Computed values

initially clean W(110) surface with O at a coverage of 1.2 × 10¹⁴ cm⁻², recoil ejection of WO from the surface, WO kicked as a unit along the outward surface normal, shared ligands included, bound by 10 W-W and 2 O-W bonds, W 1.16 Å below the topmost atom, 0.85 nm² supercell, T = 0 K, one 11.56 eV recoil trajectory by r2SCAN molecular dynamics -> potential energy gained by the system at time 192.46 fs 10.22 eV, potential energy gained by the system at time 267.45 fs 10.42 eV, potential energy gained by the system at time 366.45 fs 10.38 eV